Formula & Space group & Case & Theory & Remark & Result \\
\hline
Ga$_2$Te$_2$ClBr & Cm, monoclinic & - & rVV10 & - & lowest optical phonon at the zone centre (negative if imaginary) 31.41 cm⁻¹ \\
IrRhSi$_2$ & P2$_1$/m, monoclinic & +1% isotropic strain within the (010) plane & DFT-PBEsol & doubtful: the average over energy may be far from the value at the Fermi level itself, and can even change the other way & density of states within about 0.2 eV of the Fermi level 0.324 states/eV per atom \\
LuCu$_6$S$_8$ & Fm-3m, cubic & - & SevenNet-l3i5 (machine-learned potential) & - & lowest optical phonon at the zone centre (negative if imaginary) 22.68 cm⁻¹ \\
Fe$_5$Co$_2$Ni & I4/mmm, tetragonal & - & DFT-PBEsol & - & lattice constant a 5.612 Å; lattice constant c 5.603 Å; density 8.577 g/cm³; mean distance to the nearest neighbour 2.429 Å \\
Fe$_3$GeTe$_2$ & P6$_3$/mmc, hexagonal & - & DFT-HSE06 & - & theoretical band gap 0.00 eV \\
RuPd$_3$Ge$_4$ & Pm, monoclinic & - & DFT-r2SCAN & - & mean distance from the Ru site to its 10 nearest neighbours 2.717 Å \\
CaRuFeGe$_2$ & I-4m2, tetragonal & - & DFT-r2SCAN & doubtful & volume 17.5 Å³ per atom \\
Ti$_2$Pt$_3$Ni$_3$ & Pmmm, orthorhombic & - & DFT-r2SCAN & doubtful: the average over energy may be far from the value at the Fermi level itself, and can even change the other way & density of states within about 0.2 eV of the Fermi level 0.296 states/eV per atom \\